Calculated properties

1. Ti9Te16 (P2/m): r2SCAN+rVV10 magnetization M 0.06 μB per atom
2. CuMgTi(PO4)3 (R3c): DFT-r2SCAN magnetization M 0.00 μB per atom
3. La5AuGe2 (I4/mcm): DFT-r2SCAN magnetization M 0.08 μB per atom
4. Cs2RuO3 (P-62c): r2SCAN+rVV10 magnetization M 0.00 μB per atom